Calculated properties

[HSE06] stibnite Sb2S3, Pt-for-Sb substitution, 4c Wyckoff site, 5 S neighbors, mean distance 2.70 Å (remark: this charge state isn't settled): shortest Pt–S bond length, q = -3 = 2.26 Å, displacement of Pt from the lattice site in charge state -3 = 1.40 Å
[LAK on r2SCAN geometries] amorphous indium gallium zinc oxide with an atomic ratio of In:Ga:Zn = 2:1:3, O atom (bonded to 3 In and 1 Zn; 4.00 Å from the defect) at an O vacancy with one H 2.2 Å away (charge -1; as H on metal; the missing O was bonded to 1 Ga and 2 Zn; the metals nearest to the vacant site are In at 1.6 Å, In at 1.8 Å, Ga at 2.5 Å, Zn at 2.6 Å and Zn at 3.2 Å) (remark: such values missed their lab check; a learned potential made the glass; the structure isn't a minimum in HSE06; metals trap two of the electrons, and in HSE06 such forms are almost never as stable as charge +1; includes a lasting rearrangement of the glass): nuclear quadrupole coupling constant C_Q of ¹⁷O = 3.62 MHz
[DD-RSH-CAM] ordered Mg0.5Zn0.5Se [P-4m2], Mn interstitial defect, ordered alloy (remark: a lower state may be missing; this method missed its lab check on levels): ZPL for capture of a valence-band hole (initial charge state +1) = 3.01 eV, relaxation energy for hole capture in charge state +1 = 1.08 eV, average vibrational quantum for hole capture by a center of charge +1 = 20 meV, lower limit of the Huang-Rhys parameter for hole capture at q = +1 = 53.9, classical barrier for nonradiative hole capture in charge state +1 = 0.87 eV, vertical emission energy for radiative hole capture by the +1 state = 1.93 eV
[r2SCAN] a-GaZnO (Ga:Zn = 5:1), O atom (bonded to 2 Ga and 1 Zn; 2.44 Å from the defect) at an O vacancy (charge +2; the missing O was bonded to 3 Ga; nearest metals Ga at 1.7 Å, Ga at 2.4 Å, Ga at 2.7 Å, Ga at 2.9 Å and Ga at 3.2 Å) (remark: such values missed their lab check; a learned potential made the glass): nuclear quadrupole coupling constant C_Q of ¹⁷O = 6.36 MHz, quadrupole asymmetry parameter η = 0.74